Calculated properties

compound & symmetry & functional & result \\
\hline
Cs2AgPuCl6 & Fm-3m & r2SCAN+U & shortest Pu–Cl distance 2.71 Å; shortest Ag–Cl distance 2.72 Å; shortest Cs–Cl distance 3.84 Å \\
Mg5WIr6 & Immm & r2SCAN meta-GGA & average interband contribution to Im(ε) in the 800–2500 nm range 26 \\